Relaxed structures from a DFT study of interstitial Cr in B4C (Cm)

They can include metastable forms and reference structures, such as a clean host or a free molecule. Learned potentials proposed many of the starting structures, and made any amorphous part.

A periodic cell (B96C24Cr, charge +2, net moment 2 μB), relaxed in HSE06 with forces of up to 0.25 eV/Å left:
121
Lattice="-4.8622 0 8.8409 -8.7521 -5.594 -0.0004 8.7521 -5.594 0.0004" pbc="T T T"
B -0.045 -11.154 0.001
B 4.375 -8.39 0
B -0.046 -5.629 0
B 0.864 -9.738 0.511
B 0.863 -7.044 0.51
B 5.247 -6.957 0.527
B -3.461 -6.943 0.512
B -3.507 -4.23 0.526
B 0.815 -4.207 0.451
B 5.289 -4.246 0.515
B 0.818 -1.388 0.453
B -1.985 -9.285 1.347
B -1.981 -7.503 1.342
B -6.379 -6.38 1.324
B 2.374 -4.812 1.315
B -2.007 -3.698 1.344
Cr 2.063 -2.798 1.34
B -2.003 -1.9 1.343
B -0.572 -10.251 1.431
B -4.84 -7.46 1.438
B 3.814 -7.486 1.437
B -0.574 -6.526 1.434
B 2.371 -6.535 1.355
B -6.38 -4.657 1.351
B -0.602 -4.707 1.429
B -4.942 -3.695 1.438
B 3.91 -3.72 1.443
B -0.603 -0.881 1.432
B 0.932 -9.743 2.28
B -7.874 -6.961 2.331
B -3.396 -6.953 2.288
B 0.93 -7.036 2.279
B 5.323 -6.968 2.278
B -3.432 -4.216 2.277
B 0.878 -4.22 2.329
B 5.352 -4.23 2.289
B -2.528 -8.389 2.803
B 1.809 -5.636 2.807
B -6.945 -5.548 2.809
B -2.555 -2.796 2.793
B -4.304 -8.387 2.94
B -8.759 -5.558 2.912
B -0.006 -5.625 2.911
B -4.35 -2.795 2.912
C 1.074 -8.389 3.109
C -3.295 -5.588 3.104
C 5.457 -5.597 3.106
C 1.088 -2.793 3.134
B -0.263 -8.39 3.601
B -4.638 -5.571 3.594
B 4.114 -5.615 3.595
B -0.272 -2.801 3.58
C -1.604 -8.391 4.096
C -5.988 -5.588 4.08
C 2.763 -5.596 4.079
C -1.607 -2.796 4.087
C -5.066 -8.392 4.405
C -9.462 -5.59 4.403
B -2.432 -5.591 4.427
C -0.712 -5.598 4.402
B -6.806 -2.795 4.424
C -5.082 -2.796 4.395
B -2.43 -0.003 4.427
B -6.791 -8.39 4.453
B -1.563 -7.029 4.949
B 2.813 -6.955 4.946
B -5.93 -6.947 4.946
B -5.941 -4.229 4.944
B -1.558 -4.16 4.947
B 2.821 -4.239 4.948
B -1.558 -1.434 4.948
B -1.561 -9.753 4.95
B -4.426 -9.295 5.764
B -4.423 -7.492 5.76
B -8.803 -6.493 5.764
B -0.055 -6.497 5.765
B -8.805 -4.696 5.764
B -0.049 -4.7 5.76
B -4.436 -3.7 5.753
B -4.433 -1.898 5.751
B -3.001 -10.276 5.854
B -7.375 -7.477 5.858
B 1.373 -7.479 5.856
B -3.004 -6.5 5.856
B -3.004 -4.68 5.856
B -7.382 -3.701 5.857
B 1.375 -3.703 5.862
B -3.006 -0.907 5.859
B -1.483 -9.76 6.693
B -5.857 -6.967 6.688
B -1.486 -7.02 6.691
B 2.889 -6.963 6.69
B -5.867 -4.222 6.687
B -1.482 -4.178 6.693
B 2.892 -4.217 6.69
B -1.486 -1.414 6.693
B -4.981 -8.39 7.204
B -9.367 -5.589 7.215
B -0.614 -5.598 7.214
B -5 -2.797 7.183
B -6.765 -8.387 7.324
B -11.163 -5.577 7.321
B -2.41 -5.609 7.321
B -6.787 -2.795 7.329
C -1.348 -8.389 7.517
C -5.737 -5.596 7.508
C 3.016 -5.588 7.509
C -1.305 -2.794 7.513
B -2.694 -2.811 7.81
B -2.697 -8.392 7.971
B -7.087 -5.576 7.968
B 1.666 -5.609 7.968
C -4.035 -8.391 8.493
C -8.416 -5.586 8.502
C 0.336 -5.6 8.501
C -4.014 -2.799 8.451
B -9.177 -8.392 8.816
C -7.475 -8.392 8.816
C -3.154 -5.643 8.796
C -11.903 -5.548 8.799
C -7.513 -2.796 8.82

A periodic cell (B96C24Cr, charge +2, net moment 4 μB), relaxed in HSE06 with forces of up to 0.12 eV/Å left:
121
Lattice="-4.8622 0 8.8409 -8.7521 -5.594 -0.0004 8.7521 -5.594 0.0004" pbc="T T T"
B -4.372 -2.797 0
B 0.862 -9.726 0.518
B 0.865 -7.054 0.517
B 5.248 -6.955 0.528
B -3.456 -6.945 0.51
B -3.502 -4.231 0.528
B 0.808 -4.228 0.473
B 5.298 -4.241 0.509
B 0.811 -1.365 0.471
B -1.981 -9.28 1.346
B -1.98 -7.503 1.344
B -6.33 -6.347 1.331
B 2.417 -4.841 1.329
B -2.004 -3.699 1.347
Cr 2.099 -2.796 1.335
B -2.003 -1.896 1.344
B -0.576 -10.251 1.433
B 3.815 -7.493 1.437
B -4.842 -7.388 1.434
B 2.367 -6.556 1.363
B -0.576 -6.529 1.432
B -0.602 -4.719 1.427
B -6.386 -4.633 1.359
B 3.91 -3.795 1.434
B -4.938 -3.691 1.439
B -0.601 -0.873 1.429
B 0.926 -9.736 2.281
B -3.391 -6.957 2.286
B 0.926 -7.043 2.28
B 5.322 -6.966 2.28
B -7.881 -6.943 2.309
B -3.429 -4.219 2.279
B 0.868 -4.243 2.309
B 5.361 -4.23 2.283
B -2.533 -8.39 2.799
B 1.799 -5.637 2.813
B -6.952 -5.548 2.814
B -2.554 -2.795 2.795
B -4.321 -8.391 2.919
B -8.753 -5.552 2.92
B -0.003 -5.635 2.919
B -4.349 -2.796 2.913
C 1.065 -8.39 3.116
C -3.292 -5.591 3.107
C 5.46 -5.594 3.109
C 1.089 -2.795 3.103
B -0.28 -2.797 3.548
B -0.271 -8.391 3.612
B -4.639 -5.577 3.583
B 4.112 -5.609 3.585
C -1.614 -8.39 4.1
C -5.988 -5.585 4.078
C 2.762 -5.6 4.078
C -1.601 -2.796 4.088
B -6.798 -8.39 4.44
C -5.069 -8.389 4.397
B -11.182 -5.596 4.429
C -9.462 -5.581 4.407
B -2.428 -5.592 4.428
C -0.71 -5.603 4.408
B -6.804 -2.798 4.425
C -5.079 -2.796 4.399
B 2.814 -6.957 4.947
B -5.934 -6.947 4.94
B -5.935 -4.229 4.946
B -1.554 -4.161 4.947
B 2.821 -4.238 4.938
B -1.552 -1.431 4.946
B -1.567 -9.75 4.956
B -1.564 -7.03 4.955
B -4.427 -9.293 5.759
B -4.428 -7.49 5.758
B -8.803 -6.488 5.763
B -0.055 -6.497 5.773
B -8.808 -4.692 5.77
B -0.051 -4.7 5.764
B -4.433 -3.698 5.759
B -4.433 -1.897 5.758
B -3.005 -10.28 5.857
B -7.381 -7.48 5.851
B 1.372 -7.482 5.857
B -3.005 -6.501 5.857
B -3.004 -4.68 5.855
B -7.38 -3.704 5.858
B 1.372 -3.707 5.852
B -3.003 -0.912 5.859
B -1.488 -9.761 6.7
B -5.865 -6.971 6.683
B -1.487 -7.019 6.698
B 2.887 -6.962 6.692
B -5.865 -4.224 6.691
B -1.485 -4.176 6.694
B 2.89 -4.217 6.681
B -1.482 -1.416 6.692
B -4.989 -8.391 7.198
B -9.367 -5.59 7.218
B -0.616 -5.595 7.219
B -5.004 -2.796 7.192
B -6.774 -8.391 7.318
B -11.163 -5.582 7.325
B -2.413 -5.606 7.324
B -6.79 -2.797 7.331
C -1.351 -8.39 7.524
C -5.733 -5.603 7.505
C 3.02 -5.584 7.506
C -1.313 -2.795 7.514
B -2.707 -2.799 7.8
B -2.702 -8.391 7.972
B -7.083 -5.578 7.964
B 1.67 -5.607 7.965
C -4.044 -8.391 8.487
C -8.41 -5.584 8.5
C 0.342 -5.602 8.5
C -4.019 -2.796 8.469
B -4.893 -11.141 8.832
B -9.201 -8.391 8.833
C -7.483 -8.389 8.814
B -4.892 -5.642 8.829
C -3.155 -5.635 8.803
C -11.906 -5.55 8.804
C -7.509 -2.796 8.824

A periodic cell (B96C24Cr, net moment 2 μB), relaxed in HSE06 with forces of up to 0.11 eV/Å left:
121
Lattice="-4.8622 0 8.8409 -8.7521 -5.594 -0.0004 8.7521 -5.594 0.0004" pbc="T T T"
B -4.375 -8.381 0.008
B 0.01 -5.598 0.006
B 0.876 -9.751 0.519
B 0.88 -7.03 0.527
B -3.507 -6.943 0.535
B 5.28 -6.94 0.463
B -3.508 -4.225 0.484
B 0.882 -4.155 0.53
B 5.261 -4.219 0.522
B 0.881 -1.422 0.539
B -1.997 -9.278 1.346
B 3.813 -7.432 1.319
B 2.38 -6.479 1.333
B -6.373 -4.692 1.336
B 2.385 -4.688 1.347
B -1.99 -3.688 1.307
B -1.987 -1.877 1.304
B -0.573 -10.273 1.418
B -4.946 -7.472 1.442
B -1.999 -7.479 1.352
B -6.37 -6.486 1.357
B -0.562 -6.497 1.437
B -0.563 -4.683 1.427
B -4.949 -3.688 1.366
B 3.811 -3.696 1.432
B -0.567 -0.894 1.42
B 5.335 -6.925 2.197
B -3.419 -4.218 2.2
B 0.939 -9.763 2.265
B 0.954 -7.015 2.274
B -3.435 -6.944 2.291
B 0.947 -4.168 2.275
B 5.319 -4.203 2.272
B 0.938 -1.413 2.276
B -2.541 -2.758 2.72
B -4.485 -2.64 2.747
B -2.561 -8.377 2.793
B -6.943 -5.592 2.801
B 1.827 -5.587 2.791
B -4.357 -8.374 2.908
B -8.736 -5.589 2.891
B 0.033 -5.594 2.903
C 1.05 -8.389 3.088
C -3.329 -5.57 3.113
C 5.44 -5.59 3.078
C 1.071 -2.793 3.103
B -0.288 -8.411 3.561
B 4.096 -5.585 3.574
B -0.276 -2.805 3.564
B -4.67 -5.352 3.726
C -1.617 -8.407 4.086
C -6.052 -5.62 4.1
C 2.759 -5.555 4.088
C -1.618 -2.795 4.078
C -5.194 -2.587 4.159
Cr -3.658 -3.764 4.342
B -6.807 -8.386 4.427
C -5.077 -8.38 4.4
B 1.934 -8.397 4.405
C -9.455 -5.599 4.386
B -2.392 -5.637 4.433
C -0.686 -5.601 4.403
B -2.441 -0.015 4.406
B -1.566 -9.773 4.935
B -5.941 -6.954 4.943
B 2.802 -6.934 4.911
B 2.821 -4.213 4.945
B -1.545 -1.428 4.937
B -1.53 -7.062 4.953
B -5.892 -4.269 4.962
B -1.512 -4.181 4.983
B -8.801 -4.704 5.749
B -4.396 -2.009 5.708
B -3.009 -10.297 5.843
B -4.425 -9.291 5.762
B -4.424 -7.496 5.763
B 1.396 -7.486 5.844
B -8.799 -6.503 5.763
B -0.023 -6.509 5.768
B -0.016 -4.709 5.777
B -7.365 -3.709 5.837
B -3.007 -0.933 5.841
B -7.373 -7.492 5.863
B -2.959 -6.553 5.871
B 1.391 -3.706 5.863
B -2.933 -4.788 6.024
B -4.395 -3.872 6.092
B -1.489 -9.787 6.675
B -5.86 -6.98 6.697
B -1.447 -7.046 6.694
B -1.423 -4.198 6.73
B 2.905 -4.224 6.69
B -5.809 -1.395 6.657
B -1.488 -1.437 6.684
B -5.916 -4.24 6.751
B -4.979 -8.394 7.212
B -9.37 -5.605 7.199
B -0.559 -5.615 7.217
B -6.777 -8.399 7.334
B -11.166 -5.607 7.317
B -6.782 -2.791 7.317
B -5.003 -2.821 7.271
B -2.347 -5.641 7.379
C -1.344 -8.417 7.488
C 3.068 -5.615 7.487
C -1.357 -2.809 7.524
C -5.744 -5.632 7.553
B -2.686 -8.404 7.981
B -7.089 -5.616 8
B 1.724 -5.591 7.955
B -2.708 -2.795 8.001
C -4.024 -8.387 8.499
C -8.433 -5.594 8.491
C 0.392 -5.57 8.484
C -4.038 -2.778 8.538
C -7.506 -8.382 8.825
B -0.469 -8.385 8.787
B -13.603 -5.593 8.83
C -11.882 -5.594 8.819
C -3.12 -5.596 8.831
C -7.501 -2.782 8.785

A periodic cell (B96C24Cr, charge -2, net moment 2 μB), relaxed in HSE06 with forces of up to 0.14 eV/Å left:
121
Lattice="-4.8622 0 8.8409 -8.7521 -5.594 -0.0004 8.7521 -5.594 0.0004" pbc="T T T"
B -4.377 -2.796 0.004
B 4.205 -2.789 0.067
B 0.839 -9.731 0.513
B -3.49 -6.959 0.513
B 0.841 -7.049 0.513
B 5.25 -6.955 0.522
B -3.5 -4.229 0.519
B 5.256 -4.224 0.521
B 0.848 -4.148 0.51
B 0.854 -1.444 0.509
B -1.992 -9.273 1.331
B -1.997 -7.499 1.33
B -2.001 -3.695 1.329
B -2 -1.899 1.328
B -0.594 -10.257 1.42
B 3.806 -7.493 1.446
B 2.323 -6.587 1.372
B -0.599 -6.518 1.423
B -6.372 -6.313 1.367
B 2.38 -4.88 1.361
B -0.592 -4.701 1.421
B -6.425 -4.606 1.366
B -4.945 -3.691 1.446
B -0.589 -0.888 1.425
Cr 2.352 -2.808 1.514
B -4.883 -7.099 1.582
B 3.873 -4.117 1.622
B 0.882 -9.73 2.28
B -7.849 -6.963 2.299
B 0.877 -7.05 2.278
B 5.333 -6.958 2.276
B -3.348 -6.905 2.291
B 5.422 -4.283 2.296
B -3.42 -4.224 2.272
B 0.895 -4.218 2.3
B -2.568 -8.389 2.789
B 1.741 -5.66 2.831
B -7.006 -5.525 2.829
B -2.554 -2.795 2.788
B -4.423 -8.39 2.868
B -8.773 -5.567 2.913
B -0.023 -5.621 2.914
B -4.337 -2.795 2.905
C 1.052 -8.389 3.125
C -3.231 -5.564 3.119
C 5.525 -5.618 3.121
B 4.074 -5.365 3.127
C 1.07 -2.792 3.133
B -4.672 -5.807 3.164
B -0.295 -8.391 3.581
B -0.275 -2.802 3.584
C -5.928 -5.601 3.999
C 2.826 -5.585 3.993
C -1.631 -8.391 4.093
C -1.612 -2.796 4.091
B -6.8 -8.391 4.449
C -5.078 -8.387 4.403
C -9.469 -5.582 4.411
B -2.442 -5.577 4.446
C -0.719 -5.604 4.411
B -6.774 -2.796 4.405
C -5.052 -2.794 4.383
B -2.442 -0.021 4.446
B -5.93 -6.935 4.914
B 2.872 -6.927 4.893
B -5.879 -4.255 4.894
B 2.827 -4.254 4.909
B -1.569 -9.753 4.952
B -1.564 -7.028 4.951
B -1.558 -4.16 4.966
B -1.556 -1.434 4.965
B -4.435 -9.294 5.76
B -7.38 -7.473 5.846
B -4.436 -7.49 5.757
B 1.402 -7.476 5.819
B -8.809 -6.485 5.767
B -0.047 -6.501 5.759
B -8.801 -4.687 5.756
B -0.056 -4.704 5.766
B -7.35 -3.709 5.819
B -4.409 -3.697 5.758
B 1.374 -3.713 5.848
B -4.409 -1.9 5.755
B -3.006 -10.283 5.857
B -3.005 -6.5 5.859
B -2.996 -4.683 5.87
B -2.997 -0.909 5.871
B -1.487 -9.765 6.695
B -5.873 -6.963 6.679
B -1.485 -7.016 6.694
B 2.906 -6.967 6.663
B -5.847 -4.219 6.663
B -1.481 -4.156 6.712
B 2.883 -4.225 6.676
B -1.481 -1.436 6.709
B -5.013 -8.39 7.195
B -9.361 -5.589 7.207
B -0.607 -5.596 7.209
B -4.968 -2.796 7.193
B -6.811 -8.392 7.326
B -11.16 -5.586 7.327
B -2.408 -5.602 7.329
B -6.77 -2.797 7.293
C -1.365 -8.39 7.528
C -5.728 -5.592 7.507
C 3.024 -5.596 7.507
C -1.343 -2.793 7.492
B -2.721 -8.389 7.973
B -7.071 -5.583 7.991
B 1.682 -5.607 7.991
B -2.524 -2.801 8.401
C -4.066 -8.39 8.477
C -8.408 -5.579 8.491
C 0.347 -5.603 8.495
C -4.043 -2.794 8.472
B -4.873 -11.177 8.84
C -7.537 -8.393 8.839
C -3.155 -5.654 8.812
B -4.874 -5.602 8.84
C -11.904 -5.532 8.814
C -7.509 -2.793 8.801

A periodic cell (B96C24Cr, charge +1, net moment 3 μB), relaxed in HSE06 with forces of up to 0.14 eV/Å left:
121
Lattice="-4.8622 0 8.8409 -8.7521 -5.594 -0.0004 8.7521 -5.594 0.0004" pbc="T T T"
B -4.374 -8.388 0.004
B 0.008 -5.597 0.005
B 0.871 -9.749 0.517
B -3.509 -6.951 0.528
B 0.878 -7.029 0.525
B 5.274 -6.943 0.468
B -3.509 -4.23 0.494
B 0.877 -4.155 0.532
B 5.254 -4.226 0.523
B 0.883 -1.422 0.534
B -1.998 -9.284 1.345
B -1.996 -7.486 1.348
B 3.811 -7.433 1.325
B -6.37 -6.483 1.348
B 2.377 -6.479 1.333
B -6.378 -4.688 1.327
B 2.381 -4.689 1.348
B -1.993 -3.696 1.304
B -1.986 -1.879 1.292
B -0.573 -10.277 1.419
B -4.95 -7.478 1.434
B -0.566 -6.496 1.435
B -0.567 -4.685 1.427
B -4.955 -3.693 1.367
B 3.806 -3.7 1.433
B -0.563 -0.896 1.419
B 5.33 -6.936 2.208
B -3.438 -4.207 2.229
B 0.937 -9.761 2.263
B -3.436 -6.967 2.274
B 0.949 -7.014 2.269
B 0.945 -4.168 2.277
B 5.317 -4.213 2.271
B 0.946 -1.411 2.274
B -2.499 -2.759 2.698
B -4.52 -2.673 2.744
B -2.565 -8.387 2.794
B -6.938 -5.58 2.791
B 1.824 -5.589 2.793
B -4.357 -8.388 2.907
B -8.732 -5.591 2.894
B 0.029 -5.598 2.903
C 1.028 -8.387 3.081
C -3.31 -5.575 3.107
C 5.441 -5.599 3.08
C 1.086 -2.786 3.099
B -0.311 -8.406 3.551
B -4.673 -5.629 3.565
B 4.098 -5.578 3.576
B -0.259 -2.833 3.552
C -1.631 -8.406 4.091
C -5.998 -5.589 4.085
C 2.759 -5.564 4.089
C -1.591 -2.799 4.078
C -5.257 -2.64 4.141
B -6.8 -8.383 4.424
C -5.074 -8.382 4.402
B 1.902 -8.384 4.393
C -9.452 -5.598 4.387
B -2.416 -5.634 4.442
C -0.69 -5.611 4.403
Cr -3.506 -3.464 4.444
B -2.44 -0.013 4.407
B -1.563 -9.771 4.937
B 2.793 -6.935 4.926
B -5.828 -4.202 4.934
B 2.826 -4.216 4.945
B -1.533 -1.421 4.94
B -1.542 -7.06 4.953
B -5.934 -6.949 4.954
B -1.483 -4.206 4.982
B -8.793 -4.709 5.749
B -3.004 -10.294 5.845
B -4.422 -9.29 5.764
B -4.424 -7.496 5.771
B 1.378 -7.496 5.847
B -8.794 -6.502 5.767
B -0.035 -6.519 5.769
B -0.004 -4.721 5.782
B -7.355 -3.718 5.833
B -4.438 -1.952 5.78
B -3.003 -0.927 5.849
B -7.372 -7.487 5.859
B -2.971 -6.545 5.873
B 1.394 -3.704 5.859
B -2.929 -4.782 6.007
B -4.395 -3.861 6.095
B -1.483 -9.784 6.677
B -5.86 -6.975 6.701
B -1.46 -7.043 6.697
B 2.914 -6.976 6.673
B -5.896 -4.24 6.746
B -1.418 -4.2 6.732
B 2.905 -4.22 6.69
B -1.482 -1.436 6.689
B -4.981 -8.392 7.214
B -9.366 -5.603 7.202
B -0.562 -5.619 7.219
B -6.777 -8.396 7.331
B -11.159 -5.604 7.32
B -6.793 -2.799 7.316
B -5.021 -2.802 7.281
B -2.352 -5.632 7.379
C -1.35 -8.415 7.493
C 3.053 -5.601 7.497
C -1.355 -2.811 7.521
C -5.747 -5.624 7.55
B -2.693 -8.404 7.986
B -7.091 -5.622 8.008
B 1.713 -5.583 7.97
B -2.699 -2.788 8.017
C -4.03 -8.385 8.5
C -8.434 -5.596 8.498
C 0.38 -5.577 8.49
C -4.037 -2.782 8.534
C -7.508 -8.385 8.822
B -0.472 -8.389 8.791
B -13.603 -5.592 8.828
C -11.881 -5.591 8.815
C -3.124 -5.592 8.832
C -7.511 -2.791 8.784

A periodic cell (B96C24Cr, charge +1, net moment 5 μB), relaxed in HSE06 with forces of up to 0.11 eV/Å left:
121
Lattice="-4.8622 0 8.8409 -8.7521 -5.594 -0.0004 8.7521 -5.594 0.0004" pbc="T T T"
B 0.87 -9.728 0.506
B 0.869 -7.054 0.507
B 5.255 -6.956 0.518
B -3.439 -6.946 0.495
B -3.499 -4.233 0.519
B 0.82 -4.223 0.488
B 5.312 -4.243 0.495
B 0.819 -1.372 0.49
B -1.966 -9.282 1.334
B -1.963 -7.505 1.331
B 2.374 -6.564 1.346
B -6.326 -6.343 1.322
B 2.428 -4.851 1.319
B -6.376 -4.63 1.342
B -1.998 -3.701 1.336
B -1.995 -1.899 1.333
B -0.564 -10.251 1.421
B 3.821 -7.493 1.43
B -4.822 -7.366 1.414
B -0.566 -6.526 1.422
B -0.595 -4.72 1.424
B 3.928 -3.817 1.416
B -4.933 -3.689 1.434
Cr 2.148 -2.798 1.371
B -0.597 -0.868 1.428
B -3.378 -9.825 2.269
B 0.936 -9.734 2.265
B -3.375 -6.955 2.27
B 0.933 -7.045 2.265
B 5.33 -6.966 2.268
B -7.871 -6.94 2.299
B -3.424 -4.219 2.269
B 0.882 -4.245 2.298
B -2.521 -8.391 2.786
B 1.809 -5.642 2.793
B -6.942 -5.544 2.793
B -2.552 -2.796 2.784
B -4.311 -8.389 2.889
B -8.743 -5.552 2.911
B 0.008 -5.632 2.91
B -4.341 -2.794 2.903
C 1.075 -8.389 3.105
C -3.28 -5.591 3.098
C 5.472 -5.594 3.099
C 1.051 -2.796 3.121
B -0.262 -8.391 3.594
B -4.632 -5.584 3.562
B 4.12 -5.602 3.562
B -0.297 -2.797 3.577
C -1.602 -8.391 4.088
C -5.978 -5.585 4.063
C 2.773 -5.602 4.063
C -1.626 -2.796 4.088
B -6.8 -8.391 4.426
C -5.064 -8.391 4.375
B -11.177 -5.598 4.424
C -9.458 -5.585 4.397
B -2.424 -5.591 4.424
C -0.705 -5.604 4.397
B -6.801 -2.797 4.418
C -5.076 -2.798 4.388
B -1.557 -9.752 4.943
B -5.926 -6.951 4.923
B -1.558 -7.031 4.943
B 2.825 -6.958 4.935
B -5.93 -4.23 4.936
B -1.556 -4.159 4.949
B 2.825 -4.237 4.923
B -1.558 -1.435 4.949
B -4.422 -9.294 5.743
B -4.419 -7.495 5.74
B -4.422 -1.902 5.749
B -2.995 -10.276 5.847
B -7.37 -7.478 5.84
B 1.38 -7.48 5.847
B -8.8 -6.492 5.756
B -2.998 -6.501 5.848
B -0.05 -6.5 5.757
B -8.8 -4.694 5.753
B -0.045 -4.703 5.755
B -7.375 -3.702 5.849
B -4.425 -3.699 5.752
B 1.38 -3.704 5.843
B -2.997 -4.684 5.855
B -2.999 -0.904 5.859
B -1.478 -9.76 6.687
B -5.852 -6.97 6.668
B -1.481 -7.021 6.686
B 2.898 -6.965 6.68
B -5.859 -4.221 6.68
B -1.474 -4.175 6.693
B 2.897 -4.217 6.667
B -1.477 -1.417 6.692
B -4.978 -8.391 7.183
B -9.356 -5.588 7.205
B -0.604 -5.599 7.205
B -4.995 -2.796 7.188
B -6.76 -8.389 7.305
B -11.153 -5.577 7.32
B -2.402 -5.607 7.319
B -6.779 -2.795 7.319
C -1.343 -8.39 7.515
C -5.72 -5.603 7.493
C 3.033 -5.583 7.494
C -1.31 -2.796 7.504
B -2.675 -2.797 7.946
B -2.694 -8.39 7.969
B -7.068 -5.578 7.954
B 1.685 -5.609 7.955
C -4.037 -8.391 8.474
C -8.396 -5.581 8.485
C 0.357 -5.605 8.485
C -4.044 -2.795 8.466
B -4.88 -11.154 8.823
B -9.184 -8.392 8.821
C -7.463 -8.392 8.8
C -11.896 -5.552 8.801
B -4.879 -5.63 8.821
C -3.143 -5.638 8.801
B -9.23 -2.798 8.836
C -7.507 -2.798 8.811

A periodic cell (B96C24Cr, charge +3, net moment 3 μB), relaxed in DD-RSH-CAM with forces of up to 0.26 eV/Å left:
121
Lattice="-4.8622 0 8.8409 -8.7521 -5.594 -0.0004 8.7521 -5.594 0.0004" pbc="T T T"
B -0.048 -11.136 0.004
B 4.372 -8.385 0.011
B -0.045 -5.638 -0.001
B 0.864 -9.723 0.53
B 0.861 -7.05 0.528
B 5.243 -6.95 0.541
B -3.449 -6.932 0.525
B -3.512 -4.227 0.539
B 0.782 -4.213 0.477
B 5.299 -4.248 0.526
B 0.782 -1.371 0.481
B -6.378 -6.356 1.337
B 2.379 -4.832 1.332
Cr 2.093 -2.791 1.337
B -0.575 -10.245 1.45
B -1.982 -9.281 1.359
B -1.977 -7.502 1.356
B 2.366 -6.551 1.373
B -0.579 -6.521 1.449
B -0.623 -4.711 1.44
B -6.382 -4.635 1.369
B -2.017 -3.694 1.357
B -2.013 -1.896 1.356
B -0.625 -0.865 1.446
B 3.815 -7.482 1.452
B -4.812 -7.449 1.455
B -4.942 -3.687 1.454
B 3.936 -3.721 1.458
B -3.389 -9.828 2.305
B 0.932 -9.732 2.297
B 0.926 -7.036 2.295
B 5.321 -6.962 2.296
B -7.898 -6.94 2.323
B -3.382 -6.943 2.307
B -3.436 -4.213 2.293
B 0.854 -4.232 2.319
B -2.522 -8.387 2.822
B 1.805 -5.63 2.825
B -6.945 -5.546 2.827
B -2.557 -2.792 2.809
B -0.015 -5.629 2.935
B -8.764 -5.542 2.939
B -4.354 -2.79 2.932
B -4.298 -8.384 2.96
C 1.067 -8.383 3.124
C -3.293 -5.581 3.121
C 5.458 -5.594 3.123
C 1.105 -2.789 3.099
B -0.275 -2.796 3.547
B -0.266 -8.385 3.637
B -4.635 -5.562 3.615
B 4.115 -5.615 3.616
C -1.61 -8.385 4.118
C -5.99 -5.584 4.09
C 2.76 -5.592 4.089
C -1.595 -2.791 4.093
B -6.794 -8.386 4.449
C -5.066 -8.387 4.414
B -11.185 -5.596 4.443
C -9.467 -5.585 4.422
B -2.432 -5.586 4.441
C -0.714 -5.594 4.421
B -6.809 -2.793 4.438
C -5.086 -2.791 4.409
B -1.57 -9.748 4.97
B -1.569 -7.026 4.971
B -5.936 -6.942 4.953
B 2.806 -6.95 4.959
B -5.944 -4.227 4.958
B -1.557 -4.153 4.958
B 2.816 -4.236 4.953
B -1.556 -1.433 4.96
B -4.43 -9.292 5.775
B -4.428 -7.486 5.771
B -8.805 -6.489 5.779
B -0.059 -6.491 5.786
B -8.81 -4.691 5.782
B -0.052 -4.694 5.776
B -4.439 -3.694 5.768
B -4.439 -1.893 5.766
B -3.009 -10.275 5.871
B -7.383 -7.474 5.861
B 1.366 -7.475 5.872
B -3.01 -6.494 5.873
B -3.009 -4.67 5.868
B -7.387 -3.7 5.873
B 1.367 -3.7 5.864
B -3.01 -0.911 5.874
B -1.488 -9.754 6.712
B -5.865 -6.964 6.696
B -1.489 -7.015 6.712
B 2.883 -6.956 6.705
B -5.869 -4.22 6.703
B -1.488 -4.17 6.708
B 2.886 -4.214 6.696
B -1.489 -1.412 6.71
B -4.989 -8.386 7.215
B -9.371 -5.585 7.235
B -0.619 -5.59 7.234
B -5.01 -2.791 7.2
B -6.774 -8.384 7.331
B -11.166 -5.576 7.34
B -2.415 -5.599 7.338
B -6.796 -2.792 7.347
C -1.351 -8.385 7.534
C -5.738 -5.595 7.516
C 3.014 -5.582 7.518
C -1.313 -2.791 7.54
B -2.716 -2.79 7.768
B -2.703 -8.388 7.978
B -7.091 -5.569 7.974
B 1.661 -5.608 7.974
C -4.043 -8.388 8.504
C -8.417 -5.58 8.516
C 0.334 -5.597 8.515
C -4.019 -2.79 8.479
B -9.174 -8.387 8.829
C -7.474 -8.388 8.826
C -3.156 -5.635 8.814
C -11.906 -5.547 8.817
C -7.517 -2.792 8.833
